1. RaPdPoO6 [P312]: r²SCAN basal-plane hole effective mass 8.6 mₑ, hole effective mass along c 4.8 mₑ
2. Cs3KMo2S8 [P-3m1]: r²SCAN+rVV10 basal-plane hole effective mass 1.9 mₑ, hole effective mass along c 6.0 mₑ
3. KSrCuBr4 [P21/m]: r²SCAN+rVV10 hole effective mass along [010] 1.1 mₑ, hole effective mass at 5° from the a* axis 14 mₑ, hole effective mass at 5 degrees from the crystallographic c direction 38 mₑ
4. ScTaCo2Sb2 [Pmn21]: r²SCAN a-axis hole effective mass 0.56 mₑ, hole effective mass along c 1.1 mₑ
5. β-TeI: r²SCAN+rVV10 hole effective mass at 12° from the a* axis 0.93 mₑ, hole effective mass at 12 degrees from the crystallographic c direction 1.3 mₑ, hole effective mass along [010] 2.1 mₑ
6. I-AuBr: r²SCAN+rVV10 basal-plane hole effective mass 2.8 mₑ, hole effective mass along c 0.28 mₑ
7. NaFeSe2 [C2/c]: r²SCAN hole effective mass along c 0.76 mₑ, hole effective mass along [010] 4.1 mₑ, mh* normal to the bc plane 13 mₑ
8. RbKPbF6 [P-31c]: r²SCAN basal-plane hole effective mass 48 mₑ, hole effective mass along c 15 mₑ
9. KGaPu2Cl8 [P2/m]: r²SCAN+rVV10 hole effective mass along [010] 5.7 mₑ, hole effective mass at 19 degrees from the crystallographic c direction 7.4 mₑ, hole effective mass at 19° from the a* axis 25 mₑ
10. Tl2Re3S6 [C2/c]: r²SCAN hole effective mass at 4 degrees from the crystallographic a direction 0.51 mₑ, hole effective mass along [010] 1.2 mₑ, mh* (4° from c*) 1.4 mₑ
11. Cs2As3 [Fmmm]: r²SCAN+rVV10 hole effective mass along [010] 0.41 mₑ, hole effective mass along c 0.86 mₑ, a-axis hole effective mass 1.6 mₑ
12. NaCr3V2Se8 [C2/m]: r²SCAN hole effective mass along a direction 13° from [10−1] 1.2 mₑ, hole effective mass along [010] 1.8 mₑ, hole effective mass along a direction 28° from [101] 3.0 mₑ